With r2SCAN+rVV10, we obtain for the reaction Si-H + H2 → Si-H + H2 of one molecule with one Si-H bond in amorphous hydrogenated silicon carbonitride (a-SiCN:H) containing 21 at.% hydrogen (Si46N32C26H28 model) (for one typical Si–H bond of length 1.46 Å, with Si bound to 1 H and 3 N and the departing H bound to 1 Si) (remark: not checked against measurements; the glass is a bond-switching model; this glass's gap and easiest reactions may be those of defects) a pre-reaction complex (PRC) formation energy from the free gas molecule and the empty glass host of 0.10 eV.

With LAK on r2SCAN geometries, we obtain for an O atom (bonded to 1 Ga and 2 Zn; 2.80 Å from the defect) at an O vacancy with one H 2.2 Å away (charge -1; as H on metal; the missing O was bonded to 2 Ga and 1 Zn; the metals nearest to the vacant site are Ga at 1.6 Å, Zn at 1.7 Å, Ga at 2.7 Å, Zn at 3.1 Å and Zn at 3.2 Å) in amorphous InGaZnO_x (In/Ga/Zn molar ratio 1/1/2) (remark: such values missed their lab check; a learned potential made the glass; metals trap two of the electrons, and in HSE06 such forms are almost never as stable as charge +1; includes a lasting rearrangement of the glass) an oxygen-17 quadrupolar coupling C_Q of 4.75 MHz.

Calculations on the band of the antisymmetric Si-H stretch of SiH3 bonded to Ge (one mode per cell) at the reacting site after the step Si2H6(g) → SiH3* + SiH3* (at two bonded surface atoms (bare Si and bare Ge)) on Si(110) surface with all other sites capped by H (1.3 nm² per periodic cell) with DFT (PBEsol) (remark: the product may have lower forms) yield a harmonic frequency ω of 2141 cm-1.

Calculations on 2H-MoSe2 (P63/mmc) with O on 6.25% of the Se sites (2.0×10²¹ cm⁻³) (bulk layered crystal, periodic array of neutral dopants, at the undoped r2SCAN+rVV10 lattice, no spin-orbit coupling) with HSE06 on r2SCAN+rVV10 geometries (remark: not checked against measurements) yield a ΔE on doping of the lowest split VBM level of -0.696 eV, a spectral weight w of the lowest-lying state split from the VB edge of 9 %, an energy shift upon doping of the second-lowest component of the split valence band maximum of 0.153 eV and a spectral weight of the second-lowest sublevel of the split valence band edge of 84 %.

With DFT (r2SCAN), we obtain for an O atom (bonded to 1 Ga and 3 Zn; to 4 Zn without the defect; 2.40 Å from the defect) at an O vacancy (charge +2; the missing O was bonded to 2 Ga and 2 Zn; nearest metals Ga at 1.9 Å, Zn at 2.2 Å, Zn at 2.3 Å, Ga at 3.3 Å and Zn at 3.6 Å) in amorphous Ga-Zn oxide (Ga:Zn = 1:1) (remark: such values missed their lab check; a learned potential made the glass; includes a lasting rearrangement of the glass) an oxygen-17 quadrupolar coupling C_Q of -4.64 MHz and a quadrupolar asymmetry parameter η_Q of 0.30.

With DFT (r2SCAN), we obtain for an O atom (bonded to 1 Ga and 3 Zn; 3.36 Å from the defect) at an O vacancy with one H 2.3 Å away (charge -1; as H on metal; the missing O was bonded to 1 Ga and 3 Zn; the metals nearest to the vacant site are Zn at 1.3 Å, Ga at 1.5 Å, Zn at 2.0 Å, Zn at 2.4 Å and Zn at 3.5 Å) in amorphous Ga-Zn-O with Ga:Zn = 1:5 (remark: such values missed their lab check; a learned potential made the glass; metals trap two of the electrons, and in HSE06 such forms are almost never as stable as charge +1) an oxygen-17 quadrupolar coupling C_Q of 2.29 MHz and a quadrupolar asymmetry parameter η_Q of 0.37.

With hybrid DFT (HSE06), we obtain for C-site Be in 4H-carborundum (4H polytype, charge +3, spin 1/2, on the quasi-cubic site of C, about C1 symmetry, nucleus: Si with 4 C at 1.87 to 1.89 Å, 3.07 Å from the atom with the most spin) a spin density integrated over the atom's Voronoi cell of 0.007 electrons, an atomic s spin population ρ_s (PAW sphere) of 0.004 electrons and a net p-electron spin within the atom's projector augmented-wave sphere of 0.001 electrons.

With hybrid DFT (HSE06), we obtain for Zn-site As in cubic Zn3MgSe4 (P-43m, no. 215) (ordered alloy) (remark: a charge may not be stable; the host's gap may be too narrow) a (2+/1+) thermodynamic transition level above the valence band edge of 0.25 eV and a (2+/1+) thermodynamic transition level below the conduction band edge of 2.39 eV.